Calculated properties

Compound; Symmetry; System; Functional; Remark; Result
NH₂/H-terminated Si(100)-(2×1) (one of each per dimer, all NH₂ on the same side of the dimer row); -; band of the scissor of NH2 bonded to Si (2 modes per cell) at the reacting site after the step N-H* + SiMe3(NMe2) → N-SiMe3* + HNMe2, simulation cell of 1.2 nm²; r²SCAN+rVV10; the product may have lower forms; "intensity-weighted average harmonic wavenumber 1568 cm-1; harmonic frequency ω of the deuterated analog (D for H) 1159 cm-1"
BuPO3H2 adsorbed on bare Mo(110); -; molecular adsorbate, areal density 0.65 nm⁻²; r²SCAN+rVV10; this method missed its lab check; adsorption energy E_ads (negative = exothermic) -2.05 eV
the gas-phase silylation AlF3 + SiH4 → Al(SiH3)F2 + HF; -; -; transition-state theory with Eckart tunneling on ωB97M-V//ωB97X-D3(BJ); not checked against measurements; "log₁₀ of the second-order rate constant (cm³ molecule⁻¹ s⁻¹) in the infinite-pressure limit at 100 °C -35.1; log₁₀ of the second-order rate constant (cm³ molecule⁻¹ s⁻¹) in the infinite-pressure limit at 200 °C -30.2; log₁₀ of the second-order rate constant (cm³ molecule⁻¹ s⁻¹) in the infinite-pressure limit at 300 °C -27.0; log₁₀ of the second-order rate constant (cm³ molecule⁻¹ s⁻¹) in the infinite-pressure limit at 400 °C -24.7"
dissociative ionization of gaseous LaCl by electron impact to give La + Cl⁺ + 2 e⁻; -; -; CCSD(T)//ωB97X-D3(BJ); "not checked against measurements; includes a large, rough spin-orbit shift; a ground state's spin is unsure; spin-contaminated; an atom's spin-orbit lowering may be too small"; thermodynamic threshold (T = 0 K) 17.90 eV
La₂CuGe₆; #38; r2SCAN-relaxed structure, b < a < c; LAK; -; specific Sharvin conductance, (111) plane 0.309 ×10¹⁵ S/m²
Ge(111):H, one H on each top Ge atom, after substituting I for 7.2 H per nm²; -; reaction H(surface) + HI(g) → I(surface) + H2(g), cell area 1.25 nm²; HSE06//r²SCAN+rVV10; r2SCAN+rVV10 missed its lab check on metals; "mean energy change of the reaction on going from zero to this coverage -0.52 eV; average reaction energy from 4.8 per nm² to this coverage -0.24 eV"
OH-terminated amorphous SiO₂ (4.1 OH nm⁻²); -; "reaction O-H* + MoO2Cl2 → O-MoO2Cl* + HCl at a full inhibitor layer of 2,2,6,6-tetramethyl-3,5-heptanedione (enol) (bound by Hthd + OH* → C11H19O2* + H2O; 1.4 per nm²), less one molecule per cell,, 1.45 nm² surface unit cell, gas-phase pressure of 10 Pa"; transition-state theory on rev-vdW-DF2//r²SCAN+rVV10; "not checked against measurements; one patch of a glass that a learned potential made; the slab has a lower form; with estimated vibrations"; "Arrhenius activation energy for reaction from the adsorbed state (400 °C) 0.57 eV; lg(k/s⁻¹) for the reaction starting from the adsorbed state, 400 °C 8.9; base-10 logarithm of the reverse rate coefficient in s⁻¹ at 400 °C 9.9; Arrhenius activation energy for desorption of the gaseous product at 400 °C 0.39 eV; 400 °C desorption rate constant of the gaseous product, as log10(k/s⁻¹) 12.8; log10 of the reactive uptake coefficient at 400 °C -3.1"
amorphous Ga2O3; -; "O atom (bonded to 3 Ga; 3.79 Å from the defect) (the lower in coupling of 2 such) at interstitial H (charge -1; as H on metal; nearest metals Ga at 1.6 Å, Ga at 2.0 Å, Ga at 2.7 Å, Ga at 2.8 Å and Ga at 3.2 Å)"; LAK on r²SCAN geometries; "such values missed their lab check; a learned potential made the glass; usually not the lowest form at this charge"; ¹⁷O NMR quadrupolar coupling parameter C_Q 4.85 MHz